Simulation summary

[r2SCAN+D4] Tl2Li2STe2Se (space group C2) (remark: doubtful: it includes the strain energy of another functional's geometry): formation energy from the elements = -0.6 eV atom⁻¹
[r2SCAN] RhFe2Mn (space group I4/mmm) (remark: doubtful: it relaxed to a cell whose proportions differ from the given one's by over 8%): mean atomic volume = 13 Å³/atom